Computed values

Compound & System & Theory & Remark & Result \\
\hline
bare α-Al2O3(0001) & band of the symmetric Si-C stretch of CH3 bonded to Si (mixed with the Al-O stretch of O bonded to three Al and Si; one mode per cell) at the reacting site after the step SiMe3Cl → SiMe3* + Cl*, 1.4 nm² cell & PBEsol & not checked against measurements; other bonds also changed, which the equation doesn't show; the product may have lower forms; less sure, as it couples to atoms that were held & out-of-plane IR intensity per cell 5.1 km/mol \\
Si(110) surface with all other sites capped by H & band of the bend of GeH bonded to Ge and two Si (2 modes per cell) at the reacting site after the step SiH3CH3(g) → SiH2CH3* + H* (at two bonded surface atoms (bare Ge and bare Ge)), supercell cross-section 1.3 nm² & r²SCAN+rVV10 & not checked against measurements; the product may have lower forms & out-of-plane IR intensity per cell 1.1 km/mol \\
amorphous InGaZnO4 with 6.9 OH/nm² & band of the O-H stretch of OH bonded to Ga (one mode per cell) at the reacting site before the step O-HfCl3* + H2O → O-HfCl2(OH)* + HCl (earlier: HfCl4 binds at O-H and loses Cl as HCl), supercell cross-section 1.2 nm² & r²SCAN+rVV10 & not checked against measurements; one small patch, and a learned potential made the glass; other bonds also changed, which the equation doesn't show & out-of-plane IR intensity per cell 12 km/mol \\
(001) facet of monoclinic HfO2 hydroxylated to 7.6 bridging OH sites per nm² & band of the O-H stretch of OH bonded to three Hf (one mode per cell) at the reacting site before the step O-H* + O-HfCl3* → (O)2HfCl2* + HCl (earlier: HfCl4 binds at O-H and loses Cl as HCl; one surface proton had also moved), supercell cross-section 1.1 nm² & PBEsol & not checked against measurements & out-of-plane IR intensity per cell 0.1 km/mol \\
β-Si3N4(10-10) with 4.5 NH2 and 4.5 NH per nm² & band of the wag of NH2 bonded to Si (the higher in wavenumber of 2 such; one mode per cell) at the reacting site after the step N-H* + HfCl4 → N-HfCl3* + HCl, 1.3 nm² cell & PBEsol & not checked against measurements; the product may have lower forms & out-of-plane IR intensity per cell 35 km/mol \\
clean Ru(0001) surface & band of the bend of CH bonded to two C and Ru (mixed with the C-C stretch of CH bonded to two C and Ru; the highest in wavenumber of 6 such; 2 modes per cell) at the reacting site before the step C5H5* → C5H4* + H* (earlier: Cp is adsorbed alone), supercell cross-section 1.0 nm² & r²SCAN+rVV10 & not checked against measurements & out-of-plane IR intensity per cell 0.0 km/mol \\
low-cristobalite SiO2(101) (single-silanol coverage: 4.9 nm⁻²) & band of the Si-O stretch of OH bonded to Hf and Si (one mode per cell) at the reacting site after the step Hf-O-H* + Zr(NMe2)4 → Hf-O-Zr(NMe2)3* + HNMe2 (earlier: HfCl4 binds at O-H and loses Cl as HCl, then H2O replaces the grafted group's Cl with OH, releasing HCl (three times)), supercell cross-section 1.6 nm² & r²SCAN+rVV10 & not checked against measurements; the product may have lower forms & out-of-plane IR intensity per cell 19 km/mol \\
bare GaAs(110) & band of the Ga-N stretch of N bonded to two C and Ga (mixed with the skeletal bend at N bonded to two C and Ga; the higher in wavenumber of 2 such; one mode per cell) at the reacting site after the step SiMe3(NMe2) → SiMe3* + NMe2*, supercell cross-section 1.4 nm² & r²SCAN+rVV10 & not checked against measurements; the product may have lower forms & out-of-plane IR intensity per cell 2.8 km/mol \\
clean Al(111) surface & band of the antisymmetric deformation of CH3 bonded to N (4 modes per cell) at the reacting site before the step SiMe3* → SiMe2* + Me* (earlier: SiMe3(NMe2) dissociates at its bond to NMe2), supercell cross-section 1.1 nm² & PBEsol & not checked against measurements & out-of-plane IR intensity per cell 6.7 km/mol \\
germanium (001) (clean, 2x1 reconstruction) & band of the bend of GeH bonded to three Ge (2 modes per cell) at the reacting site after the step AsH3(g) → AsH2* + H* (at the two atoms of one dimer (bare Ge and bare Ge)), supercell cross-section 2.6 nm² & rev-vdW-DF2 & not checked against measurements; the product may have lower forms & out-of-plane IR intensity per cell 0.7 km/mol \\
clean Rh(111) surface & band of the C-C stretch of CH bonded to two C and Rh (mixed with the bend of CH bonded to two C and Rh; the higher in wavenumber of 2 such; 2 modes per cell) at the reacting site before the step C5H5* + H* → CpH (earlier: CpH dissociates at a bond to H), supercell cross-section 1.0 nm² & r²SCAN+rVV10 & not checked against measurements & out-of-plane IR intensity per cell 0.0 km/mol \\
clean Mo(110) surface & band of the up-and-down vibration of H bonded to three Mo (mixed with the in-plane vibration of H bonded to three Mo; one mode per cell) at the reacting site after the step BH3 → BH2* + H*, supercell cross-section 1.1 nm² & rev-vdW-DF2 & not checked against measurements; the product may have lower forms & out-of-plane IR intensity per cell 0.6 km/mol \\
fluorinated monoclinic ZrO2(-111), with 18.0 F per nm² & band of the Zr-F stretch of F bonded to two Zr (mixed with the antisymmetric Zr-F stretch of F bonded to three Zr; the higher in wavenumber of 2 such; 8 modes per cell), 1.3 nm² cell & PBEsol & not checked against measurements; less sure, as it couples to atoms that were held; rough, from few k-points & IR intensity per cell summed over both in-plane directions 740 km/mol \\
AlN(10-10), with one OH on each top Al and one H on each top N & band of the bend of OH bonded to Al (mixed with the Al-O stretch of OH bonded to Al; 3 modes per cell) at the reacting site before the step O-H* + SiMe3(NMe2) → O-SiMe3* + HNMe2, 0.9 nm² cell & PBEsol & not checked against measurements & out-of-plane IR intensity per cell 58 km/mol \\
bare Ir(111) & band of the antisymmetric Mo-O stretch of O bonded to Ir and Mo (one mode per cell) at the reacting site after the step MoO2Cl2 → MoO2Cl* + Cl*, 1.0 nm² cell & r²SCAN+rVV10 & not checked against measurements; the product may have lower forms & out-of-plane IR intensity per cell 0.0 km/mol \\